- model 4 of a normal C-C bond with 2 extra H atoms near the SiO₂/polar 4H-SiC interface, 1.1 Å into the 4H-SiC from interface 1, the Si face, (0001), of 4H-SiC against SiO2: r²SCAN (remark: one site in one model; a metastable level in HSE06; the same calculation in HSE06 missed its lab check) trap energy E_T − E_V for the -1/-2 transition, with E_V of 4H-SiC 2.21 eV
- a C vacancy near the interface of Al2O3 on 4H-SiC(0001), 1.4 Å into the 4H-SiC from interface 1, the Si face, (0001), of 4H-SiC against Al2O3, at a site bonded to 4 Si: HSE (remark: one site in one model; this method missed its lab check) trap energy E_T − E_V for the 0/-2 transition, with E_V of 4H-SiC 2.92 eV, 0/-2 transition level below the CBM of 4H-SiC 0.21 eV, defect level (0/-2) above E_V of a-Al₂O₃ 4.51 eV, trap level (0/-2) below E_C of a-Al₂O₃ 0.93 eV